Simulation summary

Crystal; Space group; Case; Method; Remark; Result
Y2SSeH2; P-3m1; (11-20) surface, 5.6 Å film; HISS; -; computed Eg 3.03 eV
Pt7Ag6; R-3m; (10-11) surface, 9.0 Å film; HSE06 hybrid DFT; doubtful: it includes the strain energy of another functional's geometry; surface energy per unit area 1.22 J/m^2
ScPtCu; I4mm; -; MVS; -; computed Eg 0.00 eV
scheelite-type barium tungstate; No. 88; substitutional Ga on the W site, 1 out of 4; r2SCAN meta-GGA; -; "total spin moment ms of the cell 3 μB; largest single-site spin moment (m_max) 0.627 μB"